PBEsol gives Cd3ZnS4 (Pm) a formation enthalpy of -0.66 eV per atom. PBEsol predicts that Au3Sn3Si (gold tin silicide) (Cm, #8) has a formation enthalpy of -0.11 eV per atom.